Simulation summary

Within rev-vdW-DF2, a (001) thin film of VHf4C5 (approximately 11 Å thick, {100} in cubic notation, with germanium replacing the outermost carbon) is found to have a density of states within about 0.2 eV of the Fermi level of 0.539 states/eV per atom.
Within PBEsol, the (100) surface plane of Ag2Pt (space group P2/m, No. 10) (film thickness 13.9 Å) is found to have a density of states within about 0.2 eV of the Fermi level of 0.423 states/eV per atom.
LaAu2GaSi (space group P4/nmm) was studied in r2SCAN, where its lattice constant a equals 4.371 Å and its lattice constant c equals 10.56 Å.
A neutral Fe-on-La antisite in La2FeZnO6 (space group R-3) (40-atom cell) was studied in N12-SX (remark: doubtful: the run may have ended in a false, metastable or unconverged electronic or spin state), where its net spin moment of the cell equals 13 μB and its largest spin moment on one atom equals 4.062 μB.
Within HSE06, SnIrTiNa (space group F-43m, No. 216) is found to have a lattice constant a of 6.422 Å, a density of 9.574 g/cm³, a mean distance to the nearest neighbour of 2.781 Å and a mean distance from Na to its 8 nearest neighbours of 2.781 Å.
Within PBEsol+DMFT, Nb_Ta in Pt2MnTa (space group P4/mmm, No. 123) (1 out of 8) is found to have a largest lasting moment of a d shell in the paramagnet of 2.135 μB and a largest instantaneous moment of a d shell of 2.776 μB.
Within HSE06, Ni_Pd (site 4 of 4) in Pd3Ta (space group P2_1/m, No. 11) (1 out of 24) is found to have a density of states within about 0.4 eV of the Fermi level of 0.324 states/eV per atom.
Within PBEsol+D3(BJ), BaZn2SiGeO7 (space group P21/m) (remark: doubtful: it includes the strain energy of another functional's geometry) is found to have an energy of formation of -2.19 eV/atom.
Within r2SCAN+SOC, Au3LaSr (space group Cmcm, No. 63) is found to have a density of states within about 0.2 eV of the Fermi level of 0.507 states/eV per atom.
A (010) thin film of RuMo2Nb3 (approximately 14 Å thick, {110} in cubic notation, with cobalt replacing the outermost ruthenium) was studied in PBEsol (remark: doubtful), where its largest spin moment on one atom equals 0.283 μB.
The (10-10) surface plane of BiSc2Se (space group R-3m, No. 166) (film thickness 5.7 Å) was studied in PBEsol, where its calculated band gap equals 0.00 eV.
Within r2SCAN, neutral H_i in NiPd2 (space group I4/mmm, No. 139) (simulation box of 27 atoms) (remark: doubtful: the cells may be in different spin or electronic states, so their differences needn't come from the stated change) is found to have a density of states within about 0.4 eV of the Fermi level of 0.822 states/eV per atom, a spin polarisation near the Fermi level of -59.28 % and a largest spin moment on one atom of 1.142 μB.
Within LAK, the (001) surface of TlCl (space group Fm-3m) (15.8 Å film) is found to have an ionization energy of 5.78 eV.
Within r2SCAN, neutral V_Ca in GaZn3Pt4Ca2 (space group P-4m2, No. 115) (30-atom host supercell, chemical potentials taken from the elemental phases) is found to have a defect formation energy of 3.68 eV.
Within PBEsol, Ti4O5 (space group I4/m, No. 87) is found to have a density of states within about 0.4 eV of the Fermi level of 0.479 states/eV per atom.
Within SevenNet-0 (machine-learned potential), GaAlPtRh2IrMn2 (space group I2_12_12_1, No. 24) is found to have a volume of 14.2 Å³/atom.
Al4RuCo7Ta4 (space group P-43m, No. 215) was studied in PBEsol, where its density equals 10.76 g/cm³, its mean distance to the nearest neighbour equals 2.545 Å, its lattice constant a equals 5.921 Å, its mean distance from Co to its 8 nearest neighbours equals 2.559 Å and its mean distance from Ru to its 8 nearest neighbours equals 2.597 Å.
N_S (site 3 of 4) in Zn3Cd4S4Se3 (space group R3m, No. 160) (1 out of 12) was studied in r2SCAN, where its lattice constant a equals 4.045 Å, its lattice constant c equals 70.16 Å, its mean distance from the doped site to its 4 nearest neighbours equals 2.111 Å and its change in volume per atom equals -2.212 %.
Within v2-sregTM, Pd8NbTi2 (space group C2/m, No. 12) is found to have a density of states within about 0.4 eV of the Fermi level of 0.584 states/eV per atom.
Within MS-B86bl, the (010) surface of La2CoAg (space group P21/m) (8.9 Å film) (remark: doubtful: it includes the strain energy of another functional's geometry) is found to have a surface energy of 0.65 J/m2.
Within PBEsol, Te_I in SrH4O2I2 (space group C2/m, No. 12) (1 out of 6) is found to have a net spin moment of the cell of 1 μB and a largest spin moment on one atom of 0.441 μB.
Within HSE06, Bi2HgRb2Cs2 (space group R-3m, No. 166) is found to have an energy of formation of -0.46 eV/atom.
Within r2SCAN, neutral He_i in Hf4SiN3 (space group P6_3/mmc, No. 194) (simulation box of 64 atoms) is found to have a density of states within about 0.4 eV of the Fermi level of 0.341 states/eV per atom.
Within HSE06, a (110) thin film of MoVTa4 (~9 Å thick) is found to have a density of states within about 0.2 eV of the Fermi level of 0.746 states/eV per atom.
Within r2SCAN+rVV10, the (11-20) surface plane of Ga3BN3P (space group P3m1, No. 156) (film thickness 6.4 Å) is found to have an ionization energy of 5.40 eV.
Al2Ag2SSe3 (space group C2, No. 5) was studied in LDA, where its hole mass (harmonic mean over directions) equals 0.397 m_e.
The (001) surface plane of VRb2Se5 (space group C2, No. 5) (film thickness 14.8 Å) was studied in HISS (remark: not the ground state), where its net moment equals 0.04 μB/atom.
Ti2Nb2In (space group C2/m) was studied in MS-B86bl (remark: doubtful: it includes the strain energy of another functional's geometry), where its energy of formation equals -0.07 eV/atom.
Cd_Fe in FeRb3O3 (space group C2/m, No. 12) (1 out of 4) was studied in vdW-DF-cx (remark: doubtful: it includes the strain energy of another functional's geometry), where its substitution energy equals 1.49 eV.
AlGa5N3As3 (space group P31m, No. 157) was studied in HSE06, where its density of states within about 0.4 eV of the Fermi level equals 0.079 states/eV per atom.
Within HSE06, Ru_Rh in CuNiRhTa (space group I-4m2, No. 119) (20% Ru-doped) is found to have a density of states within about 0.4 eV of the Fermi level of 0.372 states/eV per atom.
Fe4PtPd2Ni3 (space group P4mm) was studied in PET-OMat-S (machine-learned potential), where its shear modulus (Hill average) equals 74.15 GPa, its Young's modulus (Hill average) equals 195.4 GPa, its elastic constant C11 equals 313.2 GPa, its elastic constant C12 equals 76.20 GPa, its elastic constant C13 equals 147.3 GPa and its elastic constant C33 equals 241.8 GPa.